Computed values

a shorted capacitor of tetragonal (P4mm) BaTiO3 (001) between Al(001) electrodes, 17 cation planes thick, ending in BaO, fcc Al strained to fit the film, abrupt single-domain model / PBEsol on r2SCAN+rVV10 geometries (remark: the same calculation in HSE06 missed its lab check; an electrode reconstructed; sensitive to spin; carriers spilled into the film in r2SCAN+rVV10, so barriers and fields reflect a pinned band edge, not the interface; rough, as the potential in the film isn't linear) / electron Schottky barrier height with polarization pointing away from the interface: -0.41 eV / φ_Bn at the interface where P points from the film into the electrode: -0.42 eV / p-type SBH (polarization away from the interface): 2.18 eV / hole SBH at the interface on the head side of the polarization vector: 2.20 eV